Crystal & Symmetry & Functional & Theoretical band gap [eV] \\
\hline
NaAlTe2 & I-42d & MN12-SX & 3.10 \\